With r²SCAN+rVV10, we obtain for Gd6CoTe2 (P-62m) a bandgap calculated with spin–orbit coupling (SOC) of 0.00 eV.

With r²SCAN+rVV10, we obtain for Y6MgSe8 (Fm-3m) an unscreened free-carrier plasma energy ħω_p of 4.54 eV, a lowest plasmon frequency of 1.99 eV, a transparency window width above the plasmon energy of 0.00 eV, a plasmonic quality factor −ε1/ε2 at 633 nm of 0.12, a total solar absorptance of an opaque surface of 56 % and a visible light transmittance of a 10 nm film of 85 %.

With DFT (r2SCAN), we obtain for Mg3MnCo8 (R3m) a ħω_p of 5.62 eV, a Fermi-surface rms average of vF of 4.93 ×10⁵ m/s, a ρλ of 9.97 ×10⁻¹⁶ Ω m², a minimum unscreened plasma frequency of 5.14 eV, a ħω_p (max) of 5.85 eV and a product of resistivity and electron mean free path along the most favourable axis of 9.05 ×10⁻¹⁶ Ω m².

Calculations on TaNbC (C2/m) with DFT (r2SCAN) (remark: metallic, and in good metals electrons carry most of the heat) yield a B/G of 1.92, a speed of longitudinal sound waves of 6.15 km s⁻¹, a transverse acoustic velocity of 3.41 km s⁻¹, an average elastic wave velocity vm of 3.80 km s⁻¹, a characteristic Debye temperature Θ of 470 K and a lower limit of lattice thermal conductivity of 1.2 W m-1 K-1.

With r²SCAN+rVV10, we obtain for LaYC (P3m1) an EFG Vzz (La) of -18.4 ×10²¹ V/m², an EFG asymmetry parameter η at the La site of 0.00, an abs(CQ) for La of 91.8 MHz, a highest-frequency La NQR line of 19.7 MHz, an EFG Vzz (Y) of 0.10 ×10²¹ V/m² and an EFG asymmetry parameter η at the Y site of 0.00.

With r²SCAN+U, we obtain for rhombohedral lanthanum cobaltite a hole effective mass in the ab plane of 2.6 m_e and a c-axis hole mass mh,c of 1.5 m_e.

With DFT (r2SCAN), we obtain for Hf2GaN (R3m) a g(EF) of 0.31 per eV per atom.

Calculations on SrRhPuO6 (P-31c) with DFT (r2SCAN) yield an energy above the convex hull of 84 meV atom⁻¹, an atomisation energy per atom of 5.31 eV per atom, a ρ of 6.69 g/cm3 and a ΔHf (incl. SOC) of -2.316 eV per atom.

With DFT (r2SCAN), we obtain for Na3Ca2NpS6 (C2/m) a Np 6d electron count per atom (filled states) of 2.6, a Np 5f electron count per atom (filled states) of 3.9, a Np 5f-band center vs. VBM (occupied states) of -0.99 eV, a S 3p electron count per atom (filled states) of 5.0 and a S 3p-band center vs. VBM (occupied states) of -1.71 eV.

With DFT (r2SCAN), we obtain for W2Rh5Ir (Amm2) an elastic stiffness constant C11 of 587 GPa, an elastic stiffness constant C12 of 220 GPa, an elastic stiffness constant C13 of 214 GPa, an elastic stiffness constant C22 of 537 GPa, an elastic stiffness constant C23 of 197 GPa and an elastic stiffness constant C33 of 539 GPa.

Calculations on Ba6AsS4 (Cmcm) with r²SCAN+rVV10 yield a PDOS(EF) of barium 5d orbitals per eV per atom of Ba of 0.26, a PDOS(EF) of arsenic 4s orbitals per eV per atom of As of 0.005, a PDOS(EF) of arsenic 4p orbitals per eV per atom of As of 0.048 and a PDOS(EF) of sulfur 3p orbitals per eV per atom of S of 0.014.

Calculations on ScTiGe (I4/mmm) with DFT (r2SCAN) yield an average Bader charge of Sc of 1.49 e, an average Bader charge of Ti of 0.69 e and an average Bader charge of Ge of -2.18 e.

Calculations on Ag5Au6In (Immm) with DFT (r2SCAN) yield an In 5p electron count per atom (filled states) of 2.5 and a DOS-weighted average of E − EF over occupied In 5p states of -4.09 eV.

Calculations on HgZn3Te4 (Pmn21) with r²SCAN+rVV10 shifted to the HSE06 gap yield a na(589 nm) of 3.22, a refractive index n along [010] at λ = 589 nm of 3.18 and a refractive index n in the crystallographic c direction at λ = 589 nm of 3.27.

With DFT (r2SCAN), we obtain for Ce2Co12P7 (P-6) an average Bader charge of Ce of 1.49 e, an average Bader charge of Co of 0.14 e and an average Bader charge of P of -0.67 e.

With r²SCAN+rVV10, we obtain for PtCrTe4 (P2/m) an elastic stiffness constant C11 of 47.6 GPa, an elastic stiffness constant C12 of 28.3 GPa, an elastic stiffness constant C13 of 33.9 GPa, an elastic stiffness constant C22 of 112 GPa, an elastic stiffness constant C23 of 41.5 GPa and an elastic stiffness constant C33 of 93.1 GPa.

Calculations on IrTaO4 (I41md) with hybrid DFT (HSE06) yield a computed bandgap energy of 2.52 eV.

Calculations on TlBr5 (Cm) with r²SCAN + spin-orbit coupling yield a spin-orbit-induced spin splitting in the valence band of 0.00 meV, a linear-in-k valence-band spin-splitting parameter of 0.08 eV Å and a spin-orbit-induced spin splitting in the conduction band of 7 meV.

Calculations on SmNiP (P63/mmc) with DFT (r2SCAN) yield an Im ε_inter at ħω = 3 eV of 6.4 and an Im ε_inter at ħω = 5 eV of 8.5.

Calculations on Ca2CuAs2 (C2/m) with DFT (r2SCAN) yield a ħω_p of 0.76 eV, a Fermi-surface rms average of vF of 2.63 ×10⁵ m/s, a ρλ of 280 ×10⁻¹⁶ Ω m², a minimum unscreened plasma frequency of 0.51 eV, a ħω_p (max) of 1.05 eV and a product of resistivity and electron mean free path along the most favourable axis of 179 ×10⁻¹⁶ Ω m².

Calculations on Sr3Mn2O6 (I4/mmm) with r²SCAN+U yield an EFG Vzz (Mn) of -5.68 ×10²¹ V/m², an EFG asymmetry parameter η at the Mn site of 0.00, an abs(CQ) for Mn of 45.3 MHz and a highest-frequency Mn NQR line of 13.6 MHz.

Calculations on Fe4PdPt5 (P4/mmm) with DFT (r2SCAN) yield an elastic stiffness constant C11 of 381 GPa, an elastic stiffness constant C12 of 101 GPa, an elastic stiffness constant C13 of 172 GPa, an elastic stiffness constant C33 of 308 GPa, an elastic stiffness constant C44 of 96.7 GPa and an elastic stiffness constant C66 of 44.8 GPa.

Calculations on RbGdCdTe3 (Cmcm) with r²SCAN+rVV10 yield a cell volume per atom of 35.5 Å³/atom.

Calculations on SrRu2GeP (I4mm) with DFT (r2SCAN) yield a colour parameter L* of 69, an a* (CIELAB colour) of 0.00, a CIE b* of -3 and a CIELAB chroma C* of 3.

Calculations on CsMoH2Br8 (P-1) with hybrid DFT (HSE06) yield a computed bandgap energy of 1.12 eV.

Calculations on ScZrAg (C2/m) with DFT (r2SCAN) yield a ρλ along the worst axis of 23.8 ×10⁻¹⁶ Ω m².

With r²SCAN+U, we obtain for Rb2LiUCl6 (Fm-3m) an E_form of -2.22 eV per atom.

With DFT (r2SCAN), we obtain for MoNiSi (Pnma) a g(EF) of 0.55 per eV per atom.

Calculations on TlCaNdCl6 (P-31c) with r²SCAN+rVV10 yield an E_form of -2.37 eV per atom.

Calculations on SrRuGa2 (R-3m) with DFT (r2SCAN) yield a g(EF) of 0.42 per eV per atom.

With DFT (r2SCAN), we obtain for CaMg2Sn3 (Cmmm) an unscreened free-carrier plasma energy ħω_p of 7.24 eV, a smallest eigenvalue of the unscreened plasma frequency tensor of 5.36 eV, a lowest plasmon frequency of 12.74 eV, a plasmonic quality factor −ε1/ε2 at 633 nm of 0.57, a total solar absorptance of an opaque surface of 25 % and a visible light transmittance of a 10 nm film of 24 %.

Calculations on Rh4InSn6 (I-42m) with DFT (r2SCAN) yield a cell volume per atom of 21.1 Å³/atom.